DFT results

S_N at an interfacial N dangling bond with three Ga back-bonds in SiO₂ on the polar faces of GaN, 1.1 Å from the SiO₂/N-face GaN(0001̄) interface (interface 2), on the GaN side; HISS (remark: one site in one model; a metastable level in HSE06; the same calculation in HSE06 missed its lab check); E(+1/0) − E_V, with E_V of GaN 0.77 eV
Ga vacancy near the interface of an Al₂SiO₅ layer on a GaN(0001) substrate, 3.5 Å from the Al₂SiO₅/Ga-face GaN(0001) interface (interface 1), on the GaN side; HISS (remark: one site in one model; the defect moves or rebonds away from this site; includes a wider rearrangement of the stack; the same calculation in HSE06 missed its lab check); E(+3/+2) − E_V, with E_V of GaN 1.78 eV; E(+2/-1) − E_V, with E_V of GaN 2.32 eV; E(+2/-2) − E_V, with E_V of GaN 2.33 eV
V_GaH_2 complex near the Al₂O₃/GaN(0001) interface, 0.8 Å from the Al₂O₃/Ga-face GaN(0001) interface (interface 1), on the GaN side; HSE06 (remark: one site in one model; a metastable level; includes a wider rearrangement of the stack; a broken-symmetry spin state; this method missed its lab check); E(+2/+1) − E_V, with E_V of GaN 1.51 eV